First-principles data

compound  space group  case  functional  V/N [A^3/atom]
Ta$_{2}$PbKO$_{6}$  Fm$\bar{3}$m, no. 225  under uniaxial strain of -1% in the [110] direction  SevenNet-0 (machine-learned potential)  13.3